Crystal  Symmetry  Case  Functional  Remark  Result
bare TiN(100)  -  reaction MoOCl4 → MoOCl3* + Cl* at a full inhibitor layer of acetylacetone (enol) (bound by Hacac → C5H7O2* + ½ H2; 3.4 per nm²), 1.78 nm² cell  r2SCAN+rVV10  its electronic state is in doubt  Mo–Cl distance of the forming or breaking bond in the activated complex 3.20 Å; Cl–Ti distance of the forming or breaking bond in the activated complex 3.28 Å
MoH2(cyclo[C(CH2CH2)CHCHCHCH])(EtCp) adsorbed on Mo(110)  -  -  rev-vdW-DF2  this method missed its lab check  formation energy relative to Mo(s), CH4(g) and H2(g) 9.43 eV
BaP2Ru2  I4/mmm  after r2SCAN structural relaxation  HSE06 + Boltzmann transport with a constant mean free path  the same calculation in r2SCAN missed its lab check  ordinary RH at 295 K (H ∥ a, low-field limit, negative if electron-like) 6.74 ×10⁻¹⁰ m³/C; RH (ordinary, B → 0, B ∥ c, T = 295 K, negative if electron-like) -7.17 ×10⁻¹⁰ m³/C; ordinary RH at 295 K (low-field limit, directional average, negative if electron-like) 2.10 ×10⁻¹⁰ m³/C
wurtzite AlN  P63mc  interstitial P, lowest-energy state along the hop path  hybrid DFT (HSE06)  not checked against measurements  minimum principal component of the elastic dipole tensor, charge state -1, Fermi level at the valence band maximum (positive for expansion) 20.9 eV; intermediate principal component of the defect elastic dipole in charge state -1, Fermi energy at the valence-band maximum, positive for a defect that expands the host 32.9 eV; elastic dipole tensor, max. principal value (q = -1, EF at VBM, > 0 for expansion) 34.0 eV
initially adsorbate-free Cu(111) slab with H added at an areal density of 18.2 nm⁻²  -  recoil ejection of H from the surface, individual trajectory of hydrogen recoiling perpendicularly outward from the very top of the slab, initial kinetic energy 2.491 eV, 3 H–Cu bonds to the surface, 0 K, 0.66 nm² cell  r2SCAN molecular dynamics  -  maximum restoring force on the H atom 1.98 eV/Å; upward displacement of the H atom at maximum force 0.80 Å; polar emission angle as the H comes clear of the surface 3 °; E∥ of H as it clears the surface 0.00 eV; slab KE as H clears the surface 0.03 eV; largest displacement of any substrate atom when the hydrogen atom breaks free of the surface 0.06 Å
gas-phase dissociative electron attachment e⁻ + ZnH(SiMe3) → ZnH + SiMe3⁻  -  -  r2SCAN-D4//ωB97X-D3(BJ)  not checked against measurements  thermodynamic threshold energy at 0 K 2.00 eV
bare MgO(100)  -  Cl atom (bonded to Al, and to Mg of the surface) of intact adsorbed AlMe2Cl, coverage 0.71 per nm²  r2SCAN ΔSCF on r2SCAN+rVV10 geometries  not checked against measurements  core-level Cl 2p3/2 binding-energy shift (relative to Cl bonded to Al in gaseous AlMe2Cl) -2.00 eV; initial-state part of the Cl 2p3/2 shift (relative to Cl bonded to Al in gaseous AlMe2Cl) -0.96 eV; final-state (screening) part of the Cl 2p3/2 shift (relative to Cl bonded to Al in gaseous AlMe2Cl) -1.04 eV
GaMe3 adsorbed on α-quartz SiO2(0001) with 9.7 geminal silanols per nm²  -  coverage 0.70 per nm², intact  r2SCAN+rVV10  this method missed its lab check  adsorption energy, negative when adsorption is favourable -0.73 eV
solid Zn(C14H28N3OS)2 (C14H28N3OS has SMILES CC(C)N(C(=O)N=C([S-])N(C(C)C)C(C)C)C(C)C)  -  molecular solid, SG P21, 2 f.u./primitive cell  rev-vdW-DF2  this method missed its lab check on differences between like compounds  Δ_subE_ZPE -3.2 kJ/mol
gaseous Se(CF3)Cl  -  -  PBE0-D3(BJ)  -  μ 1.05 D; HOMO eigenvalue -7.48 eV; computed frontier orbital energy gap 4.85 eV; zero-point correction 41.1 kJ/mol; standard molar entropy at 298 K 349 J/(mol K); wavenumber of the strongest IR-active mode in the harmonic approximation 1116 cm⁻¹
the fcc Al(111) / C11b WSi2(110) junction  -  listed from the bottom up, matched at 7:3 surface cells, strained by up to 2.6%, each crystal's close-packed rows turned from the last one's by 19°  PBEsol + Landauer transport  the same calculation in r2SCAN missed its lab check on sharp joins of pure metals; an idealized interface; sensitive to the cell, as the crystal has few channels  AR 6.55 fΩ m²; average reflection probability R for electrons incident from the lower Al side 93.1 %; mean electron reflection probability for incidence from the upper WSi2 32.0 %; specific Landauer conductance (per unit area) 0.09556 ×10¹⁵ S/m²
bare Pt(111)  -  reaction HfCpCl3 → HfCl3* + C5H5* (HfCpCl3 = trichloro(cyclopentadienyl)hafnium), 1.07 nm² cell, gas at 10 Pa  transition-state theory on r2SCAN+rVV10  this method missed its lab check on sticking probabilities; a lower path may exist; its electronic state is in doubt; the saddle covers only part of the step; with estimated vibrations  common logarithm of the net per-site reaction rate in s⁻¹ at 150 °C, competition from other reactions ignored 4.1; common logarithm of the net per-site reaction rate in s⁻¹ at 250 °C, competition from other reactions ignored 4.1; common logarithm of the net per-site reaction rate in s⁻¹ at 350 °C, competition from other reactions ignored 4.1; common logarithm of the net per-site reaction rate in s⁻¹ at 450 °C, competition from other reactions ignored 4.0
gas-phase reaction SiH3(OiPr) → SiH4 + Me2CO  -  -  ωB97M(2)//PBE0-D3(BJ)  not checked against measurements  enthalpy of reaction at 298 K 130.7 kJ/mol
cubic Y2O3  Ia-3  interstitial H next to interstitial O, charge -1  DFT (r2SCAN)  -  Bader charge of one O atom 0.5 Å from the defect center -1.42 e; Bader charge of one O atom 1.9 Å from the defect center -1.44 e; Y Bader charge (mean of 2 atoms, 2.2 Å from defect centre) 2.21 e; Bader charge of one Y atom 2.5 Å from the defect center 2.23 e; Bader charge of one O atom 2.5 Å from the defect center -1.45 e; Bader charge of one O atom 2.7 Å from the defect center -1.45 e
Langmuir–Hinshelwood step cyclo[CH2CH2CHCHCH2CHCHCH](a) + O(a) → cyclo[CH2CHCHCHCH2CHCHCH](a) + OH(a) over Rh(111)  -  -  harmonic transition-state theory on optB88-vdW//rev-vdW-DF2  the same calculation in rev-vdW-DF2 missed its lab check on barriers; a lower path, on which other bonds change too, may exist  log10 of the site-normalized forward rate constant in s⁻¹ at unit coverages, 200 °C 0.7; log10 of the site-normalized forward rate constant in s⁻¹ at unit coverages, 300 °C 2.9; log10 of the site-normalized forward rate constant in s⁻¹ at unit coverages, 400 °C 4.4; log10 of the reverse reaction rate per site in s⁻¹ at unit coverages and 300 °C 1.6
an isolated pair of neutral La and Hf atoms  -  lowest electronic state found, relative to the separate atoms  scalar-relativistic CCSD(T)  not checked against measurements; lacks spin-orbit coupling, which matters here  E_int at R = 1.1 Å 195.7 eV; E_int at R = 1.2 Å 127.8 eV; E_int at R = 1.3 Å 84.36 eV; E_int at R = 1.4 Å 55.48 eV; E_int at R = 1.5 Å 36.42 eV; E_int at R = 1.6 Å 23.52 eV
H_i in a-Ga-Zn-O (Ga:Zn = 2:1)  -  168-atom supercell, sample 6  HISS  a learned potential made the glass; the activation energy is too high, to judge by measurements  minimax barrier for long-range diffusion starting at the lowest-energy site, charge state +1 1.43 eV
gas-phase oxidative addition MoHCp(CO)2 + SiH4 → MoH2(SiH3)Cp(CO)2  -  -  PW6B95-D3(BJ)//ωB97X-D3(BJ)  the same calculation in ωB97M-V missed its lab check on transition metals' reaction enthalpies; the bond is only partly broken in the product  ΔH_rxn at 298 K -140.9 kJ/mol
low-density non-crystalline InGaZnO4 (mass density 5.24 g/cm³)  -  Ga atom (with a share of the trapped electrons; neighbours O at 1.88, 1.91 and 1.93 Å; nearest metal Ga at 2.67 Å; 1.6 Å from the defect) at an O vacancy (charge 0; the missing O was bonded to 2 Ga and 1 Zn; nearest metals Ga at 1.6 Å, Ga at 1.7 Å, Zn at 2.6 Å, Ga at 3.3 Å and Zn at 3.5 Å)  DFT (r2SCAN)  a learned potential made the glass  number of s electrons gained within the atom's sphere on introducing the defect 0.09
SiH3Cl* → SiH2Cl* + H* step on the Si-terminated PtSi(011) slab (axes b < a < c)  -  -  RPBE//rev-vdW-DF2  not checked against measurements  ΔE_rxn (species adsorbed separately) -1.35 eV
clean (0001) facet of α-phase Al2O3  -  ordered monolayer of the thiol C12H10S (R-SH → RS* + H*, R = biphenyl-4-yl, H* on a surface anion)  rev-vdW-DF2  not checked against measurements; a small difference, which magnifies errors  ΔE_rxn per additional molecule for a coverage change from 2.56 to 3.41 nm⁻² (exothermic if negative) -2.2 eV; ΔE_rxn per additional molecule for a coverage change from 3.41 to 5.11 nm⁻² (exothermic if negative) -1.7 eV
the reaction TaI3* → TaI2* + I* on N-terminated ε-TaN(10-11)  -  -  harmonic transition-state theory on RPBE//rev-vdW-DF2  -  lg(k_fwd/s⁻¹) at 200 °C 11.9; lg(k_fwd/s⁻¹) at 300 °C 12.0; lg(k_fwd/s⁻¹) at 400 °C 12.0; log10 of the reverse reaction rate per site in s⁻¹ at unit coverages and 300 °C 9.9
organosilicate glass (SiCOH) with two methyl groups to three Si (modelled as Si27C18O45H54)  -  one triplet O2 molecule, at one cell's bottleneck, centred 1.75 Å from the nearest atom of the undisturbed glass, closest contact O to H 2.57 Å, at the transition state  r2SCAN+rVV10  the glass is a bond-switching model; the search can miss sites where the gas takes an electron or reacts; what the saddle joins is unconfirmed; the top is approximate, as no saddle converged  total Bader charge of the molecule -0.02 e; molecular spin population as a fraction of that of the isolated molecule 0.99; bond distance within the molecule 1.224 Å; maximum atomic displacement of the glass 1.12 Å; deformation energy of the glass 0.09 eV
Si_Hf point defect in Pca21-HfO2, located at the 90° domain wall (head-to-tail configuration, wall plane (011))  -  twin law (a,c,b) exchanging the b and c axes, defect in the 0 charge state at (0.5, 0.5, 0) of the nonpolar parent structure, one every 74 Å² of wall, wall migration path keeping each O in its own cation tetrahedron  HSE06 on r2SCAN+rVV10 geometries  not checked against measurements  energy barrier for moving the defect-free domain wall over the same wall area 0.060 eV
wurtzite GaN with 8.33% Y on the cation sublattice  -  uniform switching path through layered-hexagonal, (0001) film, ε_biax = +1%, one quasirandom Ga44Y4N48 cell  DFT (PBEsol)  -  switched charge density along c divided by two (Ps) 122.8 μC cm⁻²
HfZrO4  Pc  C on O's site next to a vacancy of O, polar orthorhombic phase, Hf and Zr in alternate (001) planes, charge +3, spin 1/2, on the O site with 1 Hf and 2 Zr at a mean 2.11 Å and the O site with 2 Hf and 1 Zr at a mean 2.11 Å, about C1 symmetry, nucleus: O with 1 C at 1.40 Å, 1 Hf at 2.17 Å and 2 Zr at 2.21 to 2.28 Å, 1.4 Å from the atom with the most spin  hybrid DFT (HSE06)  -  Fermi contact hyperfine coupling a_iso of ¹⁷O -9.20 MHz; ¹⁷O axial hyperfine parameter b with A∥ = a + 2b -15.9 MHz; ¹⁷O NQCC -6.37 MHz; η 0.18; net spin within the atom's Voronoi cell 0.095 electrons; PAW-sphere s spin population of the atom 0.001 electrons
electron ionization of gaseous SnCl(OH)2 with neutral loss of SnCl(OH) to leave OH⁺ and 2 free electrons  -  -  PBE0-D3(BJ)//ωB97X-D3(BJ)  not checked against measurements  thermodynamic threshold energy at 0 K 14.71 eV
atomic Cl adsorbed on 4H-SiC(000-1), with one H on each top C atom  -  adsorbate surface density 1.02 × 10¹⁸ m⁻²  rev-vdW-DF2//r2SCAN+rVV10  not checked against measurements; the gap nearly closes, so it's sensitive to the cell and method  adsorption energy, negative when adsorption is favourable -1.26 eV; adsorption energy relative to ½ Cl2 0.16 eV
Cl-terminated Si(100)-(2×1), one Cl per dimer atom  -  etch step (*Si)SiCl3 + HCl(g) → *SiH + SiCl4(g) (HCl breaking the last Si-Si back bond; once the site has reacted with 2 HCl), 1.18 nm² surface cell  r2SCAN+rVV10  includes the strain of a crowded layer; other bonds change too  change in zero-point energy from the adsorbed state to the transition state -0.06 eV; zero-point energy correction to the transition-state energy, relative to the separated reactants -0.04 eV; ZPE(separated products) − ZPE(separated reactants) 0.05 eV
(0001) surface of β-Si3N4 terminated by NH2 (6.0 nm⁻²) and NH (6.0 nm⁻²)  -  etch step (*N)HfF3 + H2O(g) → *NH + HfF3(OH)(g) (H2O breaking the last Hf-N back bond; once the site has reacted with 2 HF; Hf in place of the reacting Si atom; the site also has a dative bond to *NH2), 1.50 nm² surface cell  HSE06-D3(BJ)//r2SCAN+rVV10  not checked against measurements  E_ads = E(surface + reactant) − E(surface) − E(reactant) -0.40 eV; ΔE (separated reactants → separated products) 1.13 eV; energy of the adsorbed products relative to the separated reactants -0.73 eV; E_des of the gaseous product 1.86 eV
ZrO2 in the tetragonal P42/nmc structure with Mg replacing 3.12% of the cations, charge-balanced by vacancies on 1.56% of the O sites  -  polar-phase (001) in-plane lattice, ε∥ = -2%, this phase in its lowest-energy epitaxial orientation, single quasirandom Zr31MgO63 supercell  DFT-LDA  the same calculation in r2SCAN+rVV10 missed its lab check  ΔE relative to the polar Pca2_1 film -16.3 meV per formula unit
diamond-cubic Ge  Fd-3m  interstitial Al, charge +1, no free-carrier scattering  r2SCAN + T-matrix and Boltzmann transport  this method missed its lab check on dopants that give free carriers  defect density threshold for 10% suppression of κph at T = 300 K 1.4e+19 cm⁻³; defect density threshold for 50% suppression of κph at T = 300 K 2.9e+20 cm⁻³